Simulation summary

Compound, Symmetry, Case, Functional, Vibrational energy ħω of I in the fixed host (lowest of three modes) [meV], Vibrational energy ħω of I in the fixed host (middle of three modes) [meV], Vibrational energy ħω of I in the fixed host (highest of three modes) [meV]
iridium monosilicide, #62, "iodine in an interstitial position (I_i), most stable site, I takes a site of Si and pushes that atom out, I next to 6 Ir and 3 Si, host Si displaced off the lattice sites", r²SCAN, 20, 23, 24